Crystal; Space group; Case; Functional; Remark; Result
Co-Ag compound CoAg; P6̄m2, no. 187; -; r²SCAN; doubtful: it includes the strain energy of another functional's geometry; formation enthalpy 0.42 eV atom⁻¹
indium aluminum phosphide In₂AlP₃; P3̄m1, no. 164; ordered P3̄m1 structure with 17% unlike-atom pairs; PET-OMAD-S (machine-learned potential); -; formation enthalpy -0.12 eV atom⁻¹
TiV; Cmmm; on the lattice of TiNb; LDA; -; frequency of the lowest Γ-point optical mode (negative values denote imaginary frequencies) -71.67 1/cm
indium gallium aluminum arsenide InGa₂Al₂As₅; Cm, no. 8; +2% (001) biaxial strain, out-of-plane dimension fixed; r2SCAN+D3(BJ); -; direction-averaged hole mass mh (harmonic mean) 0.156 mₑ
Cs3Na2Br5; I4/mmm; -; GGA-PBEsol; -; frequency of the lowest Γ-point optical mode (negative values denote imaginary frequencies) -72.03 1/cm
titanium vanadium oxide TiV₃O₈; P2/m, no. 10; (001)-plane biaxial strain: -2.25%; GGA-PBEsol; -; atomic volume 9.7 A^3/atom
Co₂TeS₂O₈; C2/c, no. 15; -; PBE+U; -; largest single-site spin moment (m_max) 2.730 μB
magnesium zinc oxide Mg₃Zn₂O₅; C2/m, no. 12; (001)-plane biaxial strain: +0.8%; PBE+D4; -; electron effective mass 0.27 mₑ
mullite-type Bi₂Fe₂Al₂O₉; -; -; PBE+U; -; atomic volume 13.4 A^3/atom
Ir-Cu-Al compound IrCu₆Al; R3̄m, no. 166; -; RPBE; -; density of electronic states g(E) within roughly 0.2 eV on either side of the Fermi level 0.510 states/eV per atom
platinum selenide PtSe₂; -; nanosheet; GGA-PBEsol; without LO-TO splitting; top zone-centre optical mode 230 1/cm
K-Eu-Pd-Cu compound KEuPd₅Cu₅; Cmm2, no. 35; -; revPBE+U; -; largest single-site spin moment (m_max) 6.898 μB
Pt-Al compound PtAl₂; I4/mmm, no. 139; -; GGA-PBE; -; frequency of the lowest Γ-point optical mode (negative values denote imaginary frequencies) 146.9 1/cm
In₆AsSb₅; Cm, no. 8; -; GGA-PBEsol; -; average of the 4 shortest interatomic distances from the In site 2.793 Å
SiSn; Pmma, no. 51; (001)-plane biaxial strain: -1.6%; GGA-PBEsol; -; "cell length a 4.087 Å; length of lattice vector b 4.181 Å; cell length c 6.111 Å; theoretical density 4.668 g/cm^3; average nearest-neighbor distance 2.490 Å; shortest bond length from Si to its first coordination sphere 2.407 Å"
SnGeSe₂; Pmn2₁, no. 31; (010)-plane biaxial strain: -0.75%; rev-vdW-DF2; -; "longest Sn–neighbour distance in the first coordination sphere 2.803 Å; strain component in the direction normal to (010) 0.341 %"
BaB₂C₆; Amm2, no. 38; -; r²SCAN; -; electron effective mass 0.62 mₑ
scandium ruthenium germanide ScRuGe₂; Fm3̄m, no. 225; -; SevenNet-0 (machine-learned potential); -; atomic volume 15.8 A^3/atom
SnGe₂SeTe₂; P3m1, no. 156; -; LDA; -; "cell length a 4.149 Å; cell length c 10.35 Å; theoretical density 6.437 g/cm^3; average nearest-neighbor distance 2.831 Å; shortest bond length from Sn to its first coordination sphere 2.827 Å; longest Sn–neighbour distance in the first coordination sphere 2.827 Å"
indium scandium gallium oxide In₂ScGaO₆; P6̄m2, no. 187; cell parameters taken from In₂ScAlO₆; HSE; -; calculated minimum direct energy gap 3.877 eV
RuNiCo; P3m1; -; GGA-PBEsol; doubtful; calculated energy gap 0.00 eV
zinc gallium aluminum oxide Zn₆GaAl₃O₁₂; Cm, no. 8; (001)-plane biaxial strain: -1%; SevenNet-l3i5 (machine-learned potential); -; atomic volume 11.0 A^3/atom
SiGe; Cm; +4.5% shear strain between [010] and [001]; HSE06@PBE; -; calculated minimum direct energy gap 1.435 eV
potassium rubidium sodium selenide K₃RbNa₄Se₄; P4̄3m, no. 215; -; GGA-PBEsol; doubtful; direction-averaged hole mass mh (harmonic mean) 6.313 mₑ